DFT results

At the SevenNet-l3i5 (machine-learned potential) level, a 2D slab of CdPbSn2Cl8 shows a ΔE_f of -1.08 eV/atom.
At the PET-OMAD-S (machine-learned potential) level, Ti3Mo3Al2C4 (space group P3m1, #156) shows a ΔE_f of -0.61 eV/atom.